Simulation summary

Formula, Space group, Case, Method, Remark, Result
gas-phase silylation Ir(acac)3 + SiH4 → Ir(SiH3)(acac)2 + Hacac, -, "Hacac: acetylacetone (enol), acac: acetylacetonate", transition-state theory with Eckart tunneling on PBE0-D3(BJ)//ωB97X-D3(BJ), "not checked against measurements; part of the path wasn't followed, so the barrier may be higher", "log10 of the rate constant in cm³ molecule⁻¹ s⁻¹ (100 °C, high-pressure limit) -22.7; log10 of the rate constant in cm³ molecule⁻¹ s⁻¹ (200 °C, high-pressure limit) -20.6; log10 of the rate constant in cm³ molecule⁻¹ s⁻¹ (300 °C, high-pressure limit) -19.1; log10 of the rate constant in cm³ molecule⁻¹ s⁻¹ (400 °C, high-pressure limit) -18.1"
"free-standing ZrO2 slab (parent phase: polar orthorhombic Pca21, orientation: (010), cation layers: 2)", -, "bare slab, polar direction along c", one-shot HSE06 on r²SCAN+rVV10 orbitals and geometries, this method missed its lab check; it may have no barrier to the lower form; only metastable; the k-mesh can miss a band edge, "ionisation energy (from the bulk band edge, mean of both faces) 7.93 eV"
clean Y2O3(111) surface of the bixbyite phase, -, "reaction YCl3(CH3CN)* + 3 H* (on O) → Y vacancy holding 3 H + YCl3(CH3CN)(g) at a top Y atom (originally bonded to 5 O), 1.94 nm² surface cell", HSE06-D3(BJ)//r²SCAN+rVV10, not checked against measurements; a state may be metastable, desorption energy of the etch product 6.59 eV
"silicon–silicon bond cleavage of SiH3–SiH3 by F⁻ in water, modelling silicon", -, "6 added explicit waters, c(etchant) = 1 mol/L, along the associative path", LC-ωPBE-D3(BJ)/SMD//B3LYP-D4, "this method missed its lab check; no saddle was found, so a constrained structure stands in for it", "Gibbs energy of the second transition state relative to the separated reactants (Si-Si breaks, 25 °C) 104.1 kJ/mol; Gibbs energy of the third transition state relative to the separated reactants (Si-O forms, 25 °C) 103.3 kJ/mol"
amorphous In-Ga-Zn oxide (In:Ga:Zn = 4:1:1), -, O atom (of those within 4 Å) whose 1s level changes most at an O vacancy (charge +2), r²SCAN with half a core hole, such values missed their lab check; a learned potential made the glass; some sites include a lasting rearrangement of the glass, "shift of the onset of the O K-edge absorption (relative to the same atom without the defect, mean over 31 sites) -0.28 eV; shift of the onset of the O K-edge absorption (relative to the same atom without the defect, lowest of 31 sites) -1.23 eV; shift of the onset of the O K-edge absorption (relative to the same atom without the defect, highest of 31 sites) 0.36 eV; scatter (1σ) of the shift of the onset of the O K-edge absorption (over 31 sites) 0.35 eV; shift of the onset of the O K-edge absorption (relative to the same atom without the defect, mean over the 5 sites where it's bonded to 2 In and 1 Ga) -0.20 eV; shift of the onset of the O K-edge absorption (relative to the same atom without the defect, mean over the 4 sites where it's bonded to 2 In, 1 Ga and 1 Zn) -0.25 eV"
non-crystalline HfOF2, -, "reaction Hf(C2H5)3* + F* + C2H6(g) → Hf(C2H5)4* + HF(g) at a top Hf atom (originally bonded to 6 F), 1.39 nm² surface cell", RPBE//r²SCAN+rVV10, not checked against measurements; one site of one small amorphous model, reaction energy of the ligand's uptake 3.86 eV
SiO2/Si(001) under 1.5% biaxial compressive strain, -, "interstitial O (charge 0; 8.1 Å into the Si from the interface; nearest its centre are O at 0.0 Å, Si at 1.6 Å and Si at 1.6 Å) in a stack", PBEsol on HSE06 geometries, atoms' shifts narrowly missed their lab check; one small model of the interface, initial-state Si 2p binding-energy shift caused by the defect (mean over 2 atoms 1.6 Å from the defect's centre) 0.21 eV; initial-state Si 2p binding-energy shift caused by the defect (one atom 2.9 Å from the defect's centre) -0.18 eV; initial-state Si 2p binding-energy shift caused by the defect (one atom 3.0 Å from the defect's centre) -0.18 eV; initial-state Si 2p binding-energy shift caused by the defect (one atom 3.1 Å from the defect's centre) -0.16 eV; initial-state Si 2p binding-energy shift caused by the defect (mean over 2 atoms 3.2 Å from the defect's centre) -0.12 eV; initial-state Si 2p binding-energy shift caused by the defect (one atom 3.3 Å from the defect's centre) -0.14 eV
6-layer stack of BN in Ab Bc Ca Ab Ca Ab stacking, -, "stacking notation starts at the bottom, capitals mark anions", rev-vdW-DF2 with spin-orbit coupling, not checked against measurements, mean electrostatic potential at layer 2's atoms minus layer 1's (from the bottom) 163.0 mV; mean electrostatic potential at layer 3's atoms minus layer 2's (from the bottom) 143.2 mV; mean electrostatic potential at layer 4's atoms minus layer 3's (from the bottom) 135.9 mV; mean electrostatic potential at layer 5's atoms minus layer 4's (from the bottom) -132.0 mV; mean electrostatic potential at layer 6's atoms minus layer 5's (from the bottom) 102.8 mV
clean cubic TaN(100) in a distorted geometry, -, "intact adsorbed AlMe2(OiPr), at a coverage of 0.65/nm²", r²SCAN on r²SCAN+rVV10 geometries, "the thin slab distorts; the surface is metastable, as it has a lower form", work function with the adsorbate 3.04 eV
amorphous InGaO_x (In/Ga = 1/1), -, "O atom (bonded to 3 In and 1 Ga at 1.88 to 2.28 Å), non-defective cell, melt-quench realization 5", r²SCAN with semicore states, "such values missed their lab check; a learned potential made the glass; the sign means little, as η is near 1", quadrupole coupling C_Q of ¹⁷O -2.96 MHz
amorphous GaZnO_x (Ga/Zn = 5/1), -, "O atom (bonded to 2 Ga and 1 Zn; 3.90 Å from the defect) at an O vacancy holding two H (charge +2; as one H on metal and a hydroxyl; the missing O was bonded to 2 Ga and 1 Zn; nearest metals Ga at 1.8 Å, Ga at 2.1 Å, Zn at 2.5 Å, Ga at 2.9 Å and Ga at 3.1 Å)", r2SCAN, such values missed their lab check; a learned potential made the glass, quadrupole coupling C_Q of ¹⁷O 5.40 MHz; field-gradient asymmetry η 0.52
monoclinic HfO2, P21/c, "In on Hf's site next to Nb on Hf's site, charge -1, spin 1/2, about C1 symmetry, nucleus: Hf with 7 O at 2.05 to 2.25 Å, 3.3 Å from the atom with the most spin", HSE06, hardly checked against measurements for such a metal; the isotropic part lacks core polarization, principal ¹⁷⁷Hf hyperfine value (smallest in size) 8.96 MHz; principal ¹⁷⁷Hf hyperfine value (middle in size) 9.25 MHz; principal ¹⁷⁷Hf hyperfine value (largest in size) 9.86 MHz
Ge vacancy defect near the (001) Ge/Al2O3 interface, -, "Ge region, 7.6 Å from its upper (001) boundary with Al2O3 (interface no. 1), 4 Ge in the site's first coordination shell", HISS, one site in one model; not converged with the cell's size; the same calculation in HSE06 missed its lab check, transition level above valence band of Ge (0/-1) 0.15 eV; transition level above valence band of Ge (-1/-2) 0.34 eV
amorphous InGaO_x (In/Ga = 3/1), -, "O atom (bonded to 2 In and 1 Ga; to 3 In and 1 Ga without the defect; 3.02 Å from the defect) at an O vacancy holding one H (charge +1; as H on metal; the missing O was bonded to 4 In; nearest metals In at 1.9 Å, In at 2.3 Å, In at 2.6 Å, In at 2.8 Å and In at 3.3 Å)", r2SCAN, "not checked against measurements; a learned potential made the glass; without the cell's charged background, about 0.2 eV higher per unit of positive charge; with the core hole its sign may differ", initial-state O 1s binding-energy shift (relative to its element's mean in the defect-free film) -0.27 eV; initial-state O 1s binding-energy shift (relative to the same atom without the defect) -0.04 eV
wurtzite GaN, P63mc, "Li on Ga's site next to Sc on Ga's site, charge -1, spin 1/2, about C1 symmetry, nucleus: N with 4 Ga at 1.95 to 1.96 Å, 2.99 Å from the atom with the most spin", r²SCAN on HSE06 geometries, -, quadrupole coupling eQVzz/h of ¹⁴N 0.17 MHz; net spin on the atom (in its Voronoi cell) 0.050 electrons
CaF2, Fm-3m, "Na_Ca-La_Ca pair, most favourable atomic arrangement for each defect charge", DD-r²SCAN, the supercell may bias an open shell's anisotropy; not checked against measurements, "lowest principal value of the elastic dipole (positive if it expands the crystal) (charge +1, Fermi level at the valence band top) 4.4 eV; middle principal value of the elastic dipole (positive if it expands the crystal) (charge +1, Fermi level at the valence band top) 8.1 eV; highest principal value of the elastic dipole (positive if it expands the crystal) (charge +1, Fermi level at the valence band top) 8.8 eV"